Computed values

Within DFT (r2SCAN), Be2TeSe (space group P-4m2) is found to have an EFG tensor eigenvalue V$_{zz}$ for Be of -0.04 ×10²¹ V/m², a (V$_{xx}$ − V$_{yy}$)/V$_{zz}$ at the Be site of 0.12, a Be quadrupolar coupling magnitude of 0.051 MHz, a highest nuclear quadrupole resonance frequency of beryllium of 0.026 MHz, an EFG tensor eigenvalue V$_{zz}$ for Te of 4.92 ×10²¹ V/m² and a (V$_{xx}$ − V$_{yy}$)/V$_{zz}$ at the Te site of 0.00.
Cs3Y2Br9 (space group R-3c) was studied in r2SCAN+rVV10 shifted to the HSE06 gap, where its refractive index n (λ → ∞) equals 1.80, its ε$_∞$ equals 3.25, its index of refraction at 589 nm equals 1.84, its birefringence in the long-wavelength limit equals 0.020, its Δn at 589 nm equals 0.023 and its Abbe number equals 31.
Within hybrid DFT (HSE06), Gd$_2$H$_2$BrCl$_3$ (space group P3m1) is found to have a theoretical energy gap of 5.10 eV.
NbW$_7$ (space group P4/mmm) was studied in DFT (r2SCAN), where its imaginary part of the dielectric constant due to interband transitions at 0.5 eV equals 38, its imaginary part of the dielectric constant due to interband transitions at 0.75 eV equals 24, its imaginary part of the dielectric constant due to interband transitions at 1 eV equals 24, its imaginary part of the dielectric constant due to interband transitions at 1.25 eV equals 29, its imaginary part of the dielectric constant due to interband transitions at 1.5 eV equals 29 and its imaginary part of the dielectric constant due to interband transitions at 2 eV equals 24.
Ba$_4$Np$_3$S$_{10}$ (space group I4/mmm) was studied in r2SCAN+rVV10, where its ab-plane effective electron mass equals 3.3 m₀ and its c-axis electron effective mass equals 14 m₀.
RhPtBi$_2$ (space group Pm) was studied in DFT (r2SCAN), where its EFG tensor eigenvalue V$_{zz}$ for Rh equals 3.44 ×10²¹ V/m² and its (V$_{xx}$ − V$_{yy}$)/V$_{zz}$ at the Rh site equals 0.86.
Within DFT (r2SCAN), Ba$_3$Pd$_7$Al$_2$ (space group R$\bar{3}$m) is found to have a (ρλ)_max (worst transport axis) of 33.0 ×10⁻¹⁶ Ω m².
Within r2SCAN+rVV10, C20H14Cl2N2 (space group P-1) is found to have an energy above the convex hull of 263 meV atom⁻¹, a cohesive energy (E$_{coh}$) of 5.25 eV atom⁻¹ and a D$_{calc}$ of 1.47 g/cm3.
MgFeV(P$_2$O$_7$)$_2$ (space group P1) was studied in r2SCAN+U, where its bulk modulus B$_0$ equals 71 GPa.
Gd2USe5 (space group Pnma) was studied in r2SCAN shifted to the HSE06 gap, where its index of refraction for a-polarized light (589 nm) equals 3.10, its refractive index n$_b$ at 589 nm equals 3.40 and its index of refraction for c-polarized light (589 nm) equals 3.16.
Within r2SCAN+rVV10, ordered SnTe$_{0.25}$S$_{0.75}$ (space group Pm) is found to have a mean Bader charge on tin atoms of 0.91 e, a mean Bader charge on tellurium atoms of -0.66 e and a mean Bader charge on sulfur atoms of -1.00 e.
Ra$_2$MgPuO$_6$ (space group Fm$\bar{3}$m) was studied in hybrid DFT (HSE06), where its theoretical smallest valence-to-conduction band separation at the same k-point equals 2.70 eV.